DFT results

ZnO, carbon at the oxygen position (C_O), charge 0, spin 1, about C1 symmetry, nucleus: Zn with 3 O at 1.96 to 2.01 Å and 1 C at 2.01 Å, 2.01 Å from the atom with the most spin / HSE06 / quadrupole coupling constant of ⁶⁷Zn 5.97 MHz / quadrupolar asymmetry parameter ηQ 0.74 / atomic spin population (Voronoi partitioning) 0.089 electrons / s-orbital spin population in the atom's PAW sphere 0.012 electrons / p-orbital spin population in the atom's PAW sphere 0.030 electrons / d-orbital spin population in the atom's PAW sphere 0.039 electrons